DFT results

| formula | space group | system | functional | remark | result |
|---|---|---|---|---|---|
| OH on O-precovered Ir(211) (9.1 O/nm²) | - | 1.09 nm² cell | rev-vdW-DF2 | the layer rearranges into a higher form than its reference, and a lower one may exist; the layer has a lower arrangement that the search missed; the search may have missed a lower arrangement of the layer | d_min(O–Ir), adsorbate O to surface Ir 2.07 Å; intra-adsorbate O–H bond length 0.98 Å |
| theta-aluminum oxide | - | vacancy on the Al sublattice paired with a N substitutional on O (V_Al–N_O), charge 0, spin 1, on the Al site with 4 O at a mean 1.77 Å and the O site with 3 Al at a mean 1.83 Å, about Cs symmetry, nucleus: Al with 4 O at 1.76 to 1.84 Å and 1 N at 2.30 Å, 2.3 Å from the atom with the most spin, mean of 2 alike | DD-PBE0 on HSE06 geometries | - | aluminum-27 nuclear quadrupole coupling eQV_zz/h 6.70 MHz; Voronoi atomic spin population ρ 0.011 electrons |
| amorphous In-Zn-O with In:Zn = 5:1 | - | O atom (bonded to 3 In; 2.98 Å from the defect) at an O vacancy holding one H (charge +1; as H on metal; the missing O was bonded to 2 In and 2 Zn; nearest metals Zn at 1.9 Å, In at 2.2 Å, In at 2.3 Å, Zn at 2.7 Å and In at 3.8 Å) | DFT-r2SCAN | such values missed their lab check; a learned potential made the glass | ¹⁷O NMR quadrupolar coupling parameter C_Q 5.10 MHz; EFG tensor asymmetry 0.22 |
| Y,W:HfO₂, orthorhombic Pbcn, 6.25% Y + 3.12% W on cation sites | - | stress-free, one quasi-random Hf29Y2WO64 cell | r2SCAN+rVV10 | not checked against measurements | calculated energy gap (counting any defect levels) 3.5 eV |
| amorphous Ga-Zn-O with Ga:Zn = 1:1 | - | O atom (bonded to 2 Ga and 1 Zn; 2.74 Å from the defect) at interstitial H (charge -1; as a hydroxyl; nearest metals Zn at 2.4 Å, Zn at 2.5 Å, Ga at 2.6 Å, Ga at 2.7 Å and Zn at 2.7 Å) | DFT-r2SCAN | not checked against measurements; a learned potential made the glass; metals trap two of the electrons; includes a lasting rearrangement of the glass; without the cell's charged background, about 0.2 eV higher per unit of positive charge; with the core hole its sign may differ | O 1s BE shift (initial state only) vs. mean O BE of the defect-free film -0.12 eV; initial-state O 1s core-level binding energy shift relative to the same atom in the defect-free structure -0.02 eV |
| wurtzite gallium nitride | P6₃mc | Mn substitutional on Ga paired with a Cd substitutional on Ga (Mn_Ga–Cd_Ga), charge 0, spin 3/2, about Cs symmetry, nucleus: Ga with 4 N at 1.94 to 1.95 Å, 3.22 Å from the atom with the most spin, mean of 2 alike | DD-PBE0 on HSE06 geometries | the isotropic part lacks core polarization | gallium-69 contact hyperfine constant 20.2 MHz; ⁶⁹Ga anisotropic hyperfine parameter b (A∥ = a + 2b) 1.73 MHz |
| zinc-blende gallium arsenide | - | interstitial H atom paired with a Se substitutional on As (Hᵢ–Se_As), charge +1, spin 1/2, about C3v symmetry, nucleus: H with 1 Ga at 1.69 Å and 1 Se at 1.76 Å, part of the defect, 1.76 Å from the atom with the most spin | DD-PBE0 on HSE06 geometries | this charge is never the stable one | isotropic component of the ¹H hyperfine tensor 204 MHz; axial component b of the ¹H hyperfine tensor (with A∥ = a + 2b) 13.9 MHz; Voronoi atomic spin population ρ 0.212 electrons |
| antipolar Pbca HfO₂ (100) slab in vacuum (6 cation layers) | - | indexed on a 10.0 × 5.2 × 5.0 Å cell, with 2 HF taken up on each face per 26 Å² cell | one-shot HSE06 on r2SCAN+rVV10 orbitals and geometries | not checked against measurements; the bare film is only metastable | reaction energy per HF taken up by the bare film (negative if exothermic) -2.270 eV |